DFT results

* near-interfacial V_O in an amorphous Al2O3/InGa3Zn2O8 bilayer, both layers amorphous, 0.4 Å into the amorphous Al2O3 from interface 2, at a site bonded to 2 Al + 1 Ga + 1 In: hybrid DFT (HSE06) (remark: one site in one model; a metastable level; a nearby site is lower; a lower state of another sort isn't counted; this method missed its lab check) +1/0 trap level above the valence band edge of amorphous InGa3Zn2O8 2.74 eV, thermodynamic transition level (+1/0), energy below the conduction band minimum of amorphous InGa3Zn2O8 0.12 eV, +1/0 trap level above the valence band edge of amorphous Al2O3 2.37 eV, thermodynamic transition level (+1/0), energy below the conduction band minimum of amorphous Al2O3 3.07 eV